Simulation summary

Calculations on the reaction OH* + Si(nBu)(OH)3 → C4H11O3Si* + H2O (Si(nBu)(OH)3 = butyltrihydroxysilane) on OH-terminated amorphous HfO2 (6.7 OH nm⁻²) (1.19 nm² cell) with rev-vdW-DF2//r2SCAN+rVV10 (remark: r2SCAN+rVV10 missed its lab check on barriers; a lower path may exist; one patch of a glass that a learned potential made) yield an Ea from the adsorbed state of 0.49 eV and a transition-state energy referenced to the reactants at infinite separation of -1.15 eV.
Calculations on the reaction Sn (second layer) + Si (top layer) → Sn (top layer) + Si (second layer) (direct exchange between the top two layers; the two bonded atoms swap places directly, with no adatom or vacancy to help) on H-terminated Si(001)-(2×1) under +3.0% in-plane strain (2.51 nm² cell) with RPBE//r2SCAN+rVV10 (remark: not checked against measurements) yield a reaction barrier of 2.92 eV, a reverse activation barrier Ea(rev) of 2.81 eV and an overall reaction barrier, maximum energy rise from any state to a subsequent state of 2.92 eV.
With r2SCAN+rVV10, we obtain for the reaction H2O → OH* + H* (dissociative adsorption) on bare Mo(110) surface (1.12 nm² cell) (remark: this method missed its lab check on barriers) an activation barrier from the adsorbed state of 0.37 eV, an apparent barrier referenced to separated reactants of -0.43 eV and a reverse activation barrier Ea(rev) of 1.93 eV.
With HSE06-D3(BJ)//r2SCAN+rVV10, we obtain for the reaction AlMe2* → AlMe* + Me* (further dissociation; following AlMe3 → AlMe2* + Me*; the grafted Al is bonded to two O of the surface) on bare amorphous InGaZnO4 (1.16 nm² cell) (remark: not checked against measurements; one patch of a glass that a learned potential made) a reaction barrier of 0.36 eV and a reverse activation barrier Ea(rev) of 0.88 eV.
Calculations on the reaction AsH3(g) → AsH2* + H* (dissociative adsorption; AsH2 goes to the Ga atom and H to the P atom) at the two atoms of one dimer (bare Ga and bare P) on bare GaP(001)(2×4) mixed-dimer surface (2.36 nm² cell) with ωB97M-V//r2SCAN+rVV10 (remark: r2SCAN+rVV10 missed its lab check on barriers) yield an activation barrier from the adsorbed state of 1.10 eV, an apparent barrier referenced to separated reactants of 0.58 eV and a reverse activation barrier Ea(rev) of 1.70 eV.
With rev-vdW-DF2//r2SCAN+rVV10, we obtain for the reaction O-H* + SiMe3(NMe2) → O-SiMe3* + HNMe2 (first ligand exchange) on hydroxylated anatase TiO2(001), with 4.7 terminal OH per nm² (1.28 nm² cell) (remark: r2SCAN+rVV10 missed its lab check on barriers; a barrierless path may exist; a higher saddle may lie on the way; a lower path may exist; the saddle covers only a later part of the step) an Ea from an intermediate of 0.85 eV, an apparent barrier referenced to separated reactants of -0.41 eV and an energy barrier of the reverse surface reaction, from adsorbed products of 0.93 eV.
Calculations on the etch step (*Si)2(*SiCl)GeCl + HCl(g) → (*Si)2GeCl2 + *SiHCl (HCl breaking the Ge-Si dimer bond) on Si0.5Ge0.5(100)-(2×1), with one Cl on each dimer atom (at a site where one Ge atom starts bonded to Cl at 2.16, Si at 2.40, Si at 2.41, Si at 2.46 Å, 1.22 nm² cell) with HSE06-D3(BJ)//r2SCAN+rVV10 (remark: r2SCAN+rVV10 missed its lab check on barriers; one random arrangement of the alloy) yield an intrinsic activation energy (relative to the adsorbed reactant) of 1.85 eV, an energy of the TS referenced to the separated reactants of 1.66 eV, a barrier height for the reverse reaction of 1.49 eV and an overall activation energy, taken as the largest climb from any state to a later one of 1.85 eV.
Calculations on the reaction Si-CH3 + NH3 → Si-NH2 + CH4 of one molecule with one Si-CH3 bond in hydrogenated amorphous silicon carbonitride (a-SiCN:H, 39 at.% H, Si36N22C28H54 cell) (at one 1.87 Å bond picked as typical, with the attacked Si bonded to 2 N and 2 C, and the leaving C to 3 H and 1 Si at angles of 107°, 111° and 115° to the bond) with r2SCAN+rVV10 (remark: barely checked against measurements; the glass is a bond-switching model; other bonds change too; probably about 0.2 eV too low, to judge by coupled cluster on molecules; includes the molecule's move from another atom, where it may react more easily) yield an activation energy relative to the molecule's lowest-energy state next to the bond of 1.38 eV.
With ωB97M-V//r2SCAN+rVV10, we obtain for the reaction N-H* + SiH3(NiPr2) → N-SiH2(NiPr2)* + H2 (SiH3(NiPr2) = (diisopropylamino)silane) on non-crystalline Si3N4 with 4.3 surface NH2 and 4.3 surface NH per square nanometer (1.16 nm² cell) (remark: r2SCAN+rVV10 missed its lab check on barriers; a lower path may exist; its edge-sharing tetrahedra may be unusually reactive; one patch of a glass that a learned potential made; the slab has a lower form) an Ea from the adsorbed state of 1.56 eV and a transition-state energy referenced to the reactants at infinite separation of 0.78 eV.
Calculations on the reaction O-H* + Mo(NtBu)2(NMe2)2 → O-Mo(NtBu)2(NMe2)* + HNMe2 (Mo(NtBu)2(NMe2)2 = bis(tert-butylimido)bis(dimethylamido)molybdenum) at a full inhibitor layer of ethanol (bound by EtOH + OH* → C2H5O* + H2O; 5.4 per nm²) on OH-terminated amorphous Al2O3 (7.2 OH nm⁻²) (1.11 nm² cell) with optB88-vdW//r2SCAN+rVV10 (remark: not checked against measurements; a surface atom is drawn up, over an unknown barrier; an unconfirmed saddle; crowded by its periodic images; one patch of a glass that a learned potential made; the slab has a lower form) yield an Ea from the adsorbed state of 2.70 eV.
With rev-vdW-DF2//r2SCAN+rVV10, we obtain for the reaction F* + HfCp(NMe2)3 → NMe2* + Hf(C5H5)F(NMe2)2 (HfCp(NMe2)3 = (cyclopentadienyl)tris(dimethylamido)hafnium) on a-SiO2 (F coverage: 4.1 nm⁻²) (1.45 nm² cell) (remark: r2SCAN+rVV10 missed its lab check on barriers; a higher saddle may lie on the way; a lower path may exist; one patch of a glass that a learned potential made; the slab has a lower form) an Ea from the adsorbed state of -0.04 eV, a transition-state energy referenced to the reactants at infinite separation of -0.72 eV and a largest barrier from any local minimum along the path of 0.09 eV.
With r2SCAN+rVV10, we obtain for the reaction C2H5* + H* → C2H6(g) (recombinative desorption) at the two atoms of one dimer (In-C2H5 and P-H) on mixed-dimer (2×4) reconstruction of otherwise bare InP(001) (2.77 nm² cell) (remark: this method missed its lab check on barriers; a higher saddle may lie on the way; the surface rearranged as it relaxed) a reaction barrier of 1.49 eV and an energy barrier of the reverse surface reaction, from adsorbed products of 1.80 eV.
With RPBE//r2SCAN+rVV10, we obtain for the reaction N (adatom) + Ge (top layer) → N (top layer) + Ge (adatom) (an adatom's exchange into the top layer) on clean (001) surface of germanium with 2×1 periodicity (2.56 nm² cell) (remark: not checked against measurements; its electronic state is in doubt) an Ea from an intermediate of 0.25 eV, an Ea,rev (from an intermediate) of 0.37 eV and an overall reaction barrier, maximum energy rise from any state to a subsequent state of 0.32 eV.
With RPBE//r2SCAN+rVV10, we obtain for the reaction SiH4(g) → SiH3* + H* (dissociative adsorption; SiH3 goes to the Si rest atom and H to the Si adatom) at an adatom and the nearest rest atom (bare Si and bare Si) on clean Si(111)-2×2 with adatoms (1.54 nm² cell) (remark: r2SCAN+rVV10 missed its lab check on barriers) an activation barrier from the adsorbed state of 0.74 eV, an apparent barrier referenced to separated reactants of 0.87 eV, a reverse activation barrier Ea(rev) of 2.21 eV and an overall reaction barrier, maximum energy rise from any state to a subsequent state of 0.87 eV.
Calculations on the reaction PH3(g) → PH2* + H* (dissociative adsorption) at the two atoms of one dimer (bare Ge and bare Ge) on clean Ge(001)-2×1 with +1.5% in-plane biaxial strain (2.64 nm² cell) with HSE06-D3(BJ)//r2SCAN+rVV10 (remark: r2SCAN+rVV10 missed its lab check on barriers) yield an activation barrier from the adsorbed state of 0.93 eV, an apparent barrier referenced to separated reactants of -0.19 eV and a reverse activation barrier Ea(rev) of 1.43 eV.
With HSE06-D3(BJ)//r2SCAN+rVV10, we obtain for the ligand transfer Cl* + HCOOH → HCOO* + HCl, which hands HCOO to a top Mg atom (originally bonded to 5 Cl) on MgCl2(10-14) slab (1.56 nm² cell) (remark: r2SCAN+rVV10 missed its lab check on barriers; a lower path may exist) an intrinsic activation energy (relative to the adsorbed reactant) of 0.83 eV, an energy of the TS referenced to the separated reactants of -0.20 eV, a transition-state energy relative to the adsorbed products of 0.04 eV and a max_(i<j) (Ej − Ei) along the reaction path, including desorption of 1.10 eV.